Simulation summary

Calculations on In substituting for Bi (site 1 of 2) in La8SnBi4Te3 (R-3m) (1 in 8) with r2SCAN meta-GGA yield an a-axis lattice constant of 9.324 angstrom, a length of lattice vector c of 22.83 angstrom, an average nearest-neighbor distance at the 6-coordinate dopant site of 3.308 angstrom and a change in cell volume per atom of -0.232 %.